Calculated properties

Pd3Ni2Te5Se5 [Pca21] by r2SCAN+rVV10 => heat of formation -0.3 eV per atom
InHg2NaS4 [I-4] by r2SCAN+rVV10 => heat of formation -0.6 eV per atom
MoTeSe [R3m] by rev-vdW-DF2 => heat of formation -0.4 eV per atom
Ni3Sb [Pm-3m] by r²SCAN => heat of formation -0.1 eV per atom; vs expt.: Ni3Sb (δ, Pmmn): formation enthalpy = -75.3 kJ/mol
K19BaOC8N16F3 [Cm] by r2SCAN+rVV10 => heat of formation -1.0 eV per atom
Co3NiSi4 [Pm] by r²SCAN => heat of formation -0.4 eV per atom
BiSrSe2 [P4/mmm] by r2SCAN+rVV10 => heat of formation -1.3 eV per atom
V5S9 [C2/m] by r²SCAN => heat of formation -1.1 eV per atom